[DFT (r2SCAN)] interstitial fluorine at the Σ = 9 (221)[1-10] symmetrical tilt grain boundary in NiAl with the CsCl structure, energetically preferred site, 0.74 nm² of boundary area per solute atom: shortest F-Al distance from the solute = 1.82 angstrom, shortest F-Ni distance from the solute = 2.35 angstrom, Bader charge of solute F = -1.03 e, Voronoi volume of the F solute = 11.7 Å3